First-principles data

Boltzmann equation in PET-MAD, on a structure that the potential relaxed and DFT didn't, with S's mass set to 65.4 run on ZnS in F-43m, temperature: 300, grain: 20, mass of: S, mass: 65.4 finished: average lattice thermal conductivity at 300 K for a grain size of 20 nm (BTE, machine-learning potential, atomic mass of one element changed) = 5.43 W/m-K